Calculated properties

- substitutional S on the Si sublattice at the (211) twin boundary in C11b WSi2, A = 0.85 nm² per solute: RPBE (remark: not checked against measurements) Rice-Wang change in the work of separation per solute atom (negative if embrittling) (solute at its most stable site on either fracture surface) -1.75 eV